Computed values

Ba3B6SnGeO16 (space group P1)
functional: PBE
remark: doubtful: it includes the strain energy of another functional's geometry
Ba3B6Ge2O16–Ba3B6Sn2O16 mixing energy (P-1 endmembers as reference): 6.548 meV per atom